Simulation summary

Compound; Case; Functional; Remark; Result
ferroelectric orthorhombic HfO2; complex formed by a Ta-for-Hf substitution and H in an interstitial position (Ta_Hf–H_i), charge -3, C1 symmetry, local vibrational mode: the highest of 3; PBEsol at r2SCAN's lattice; -; harmonic vibrational wavenumber 1863 cm^-1
α-cristobalite SiO2(101) surface with 4.9 single silanol groups per nm²; "band of the symmetric Hf-O stretch of OH bonded to two Hf (mixed with the Hf-O stretch of O bonded to two Hf; one mode per cell) at the reacting site after the step Hf-O-H* + Hf(NMe2)4 → Hf-O-Hf(NMe2)3* + HNMe2 (earlier: HfCl4 binds at O-H and loses Cl as HCl, then H2O replaces the grafted group's Cl with OH, releasing HCl (three times)), 1.6 nm² surface cell"; rev-vdW-DF2; "such values missed their lab check in r2SCAN+rVV10; the product may have lower forms; less sure, as it couples to atoms that were held"; ω_harm 577 cm^-1
β-Si3N4(0001) with 6.0 NH2 and 6.0 NH per nm²; "band of the bend of NH bonded to two Si (the 2nd highest in wavenumber of 3 such; 2 modes per cell) at the reacting site after the step N-H* + Si(nPr)Cl3 → N-Si(nPr)Cl2* + HCl, 1.5 nm² cell"; rev-vdW-DF2; "such values missed their lab check in r2SCAN+rVV10; the product may have lower forms"; intensity-weighted mean harmonic frequency 1170 cm^-1
α-Al2O3(0001) (hydroxylated, bridging OH: 15.3 nm⁻²); "band of the bend of OH bonded to two Al (mixed with the rock of CH3 bonded to Al; the 2nd highest in wavenumber of 3 such; 2 modes per cell) at the reacting site after the step O-SiMe3* + Al2Me6 → O-Al2Me5* + SiMe4 (earlier: SiMe3(NMe2) binds at O-H and loses NMe2 as HNMe2), 1.4 nm² surface cell"; r2SCAN+rVV10; "such values missed their lab check in r2SCAN+rVV10; the product may have lower forms; less sure, as it couples to atoms that were held"; intensity-weighted mean harmonic frequency 878 cm^-1
clean Si(001)-2×1; band of the antisymmetric Ge-H stretch of GeH2 bonded to Ge (one mode per cell) at the reacting site after the step Ge2H6(g) → Ge2H5* + H* (at neighbouring atoms of two dimers in one row (bare Si and bare Ge)), 2.4 nm² cell; GGA-PBEsol; the product may have lower forms; ω_harm 2109 cm^-1